Computed values

hybrid DFT (HSE06) run on diamond cubic silicon, sulfur–bismuth complex (S_Si–Bi_Si), charge 0, spin 1/2, about Cs symmetry, nucleus: Si with 4 Si at 2.36 to 2.37 Å, 5.85 Å from the atom with the most spin, mean of 2 alike (remark: probably depends on the cell's size; the isotropic part lacks core polarization) finished: eigenvalue of A(²⁹Si) closest to zero = -21.4 MHz, ²⁹Si principal hyperfine coupling constant (intermediate in magnitude) = -21.8 MHz, largest-magnitude principal component of A(²⁹Si) = -23.3 MHz